{"formula": "bare α-Al2O3 (0001) substrate", "case": "F atom (bonded to Ti) of intact adsorbed TiF4, θ = 0.73 nm⁻²", "xc": "PBEsol ΔSCF on r2SCAN+rVV10 geometries", "remark": "not checked against measurements; partly dissociated, with a bond stretched by over 18%; less sure, as electrons probably drifted into a level that the hole pulls down", "F 1s core-level shift (CLS) from the line of F bound to Ti in gas-phase TiF4 [eV]": -3.29}
{"formula": "monoclinic HfO2", "sg": "P21/c, no. 14", "case": "tantalum–yttrium defect pair (Ta_Hf–Y_Hf), most stable configuration of each charge state", "xc": "HSE06", "remark": "its two charges lie on unlike sites or axes; not checked against measurements", "(1−/0) thermodynamic transition level above the valence band edge [eV]": 4.79, "dε(0/-1)/dP, referenced to the VBM [meV/GPa]": 12, "pressure coefficient of E_C − ε(0/-1) [meV/GPa]": -12}